{"compound": "3R-AgScO2", "system": "negative charge carriers (e⁻)", "method": "r2SCAN + SOC", "largest ratio of power factor to scattering time at 600 K with a thermopower of at least 100 μV/K in magnitude [×10¹⁰ W/(m K² s)]": 13}
{"compound": "Y2Mo3O12", "space_group": "No. 32", "system": "negative charge carriers (e⁻)", "method": "HSE06", "maximum power factor divided by relaxation time at room temperature [×10¹⁰ W/(m K² s)]": 4.7, "maximum power factor divided by relaxation time at 600 K [×10¹⁰ W/(m K² s)]": 7.1, "maximum power factor divided by relaxation time at 900 K [×10¹⁰ W/(m K² s)]": 7.4}
{"compound": "BaZrO3", "space_group": "No. 167", "system": "holes", "method": "r2SCAN + SOC", "maximum power factor divided by relaxation time at room temperature [×10¹⁰ W/(m K² s)]": 36, "maximum power factor divided by relaxation time at 600 K [×10¹⁰ W/(m K² s)]": 66, "maximum power factor divided by relaxation time at 900 K [×10¹⁰ W/(m K² s)]": 82}
{"compound": "Sr2PdTiO6", "space_group": "I4/m", "system": "electrons", "method": "HSE06 + SOC", "maximum power factor divided by relaxation time at room temperature [×10¹⁰ W/(m K² s)]": 25, "maximum power factor divided by relaxation time at 600 K [×10¹⁰ W/(m K² s)]": 61, "maximum power factor divided by relaxation time at 900 K [×10¹⁰ W/(m K² s)]": 93}
{"compound": "YGaI", "space_group": "P-3m1", "system": "electrons", "method": "HSE06 + SOC", "maximum power factor divided by relaxation time at room temperature [×10¹⁰ W/(m K² s)]": 8.7, "maximum power factor divided by relaxation time at 600 K [×10¹⁰ W/(m K² s)]": 21, "maximum power factor divided by relaxation time at 900 K [×10¹⁰ W/(m K² s)]": 33}
{"compound": "CuH", "space_group": "No. 186", "system": "holes", "method": "HSE06 + SOC", "largest ratio of power factor to scattering time at room temperature with a thermopower of at least 100 μV/K in magnitude [×10¹⁰ W/(m K² s)]": 18}
{"compound": "Ga2GeTe", "space_group": "No. 122", "system": "holes", "method": "HSE06 + SOC", "maximum power factor divided by relaxation time at room temperature [×10¹⁰ W/(m K² s)]": 6.1, "maximum power factor divided by relaxation time at 600 K [×10¹⁰ W/(m K² s)]": 23, "maximum power factor divided by relaxation time at 900 K [×10¹⁰ W/(m K² s)]": 46}
{"compound": "Ca2Ge7O16", "space_group": "No. 117", "system": "negative charge carriers (e⁻)", "method": "r2SCAN + SOC", "maximum power factor divided by relaxation time at room temperature [×10¹⁰ W/(m K² s)]": 2.5, "maximum power factor divided by relaxation time at 600 K [×10¹⁰ W/(m K² s)]": 7.2, "maximum power factor divided by relaxation time at 900 K [×10¹⁰ W/(m K² s)]": 13}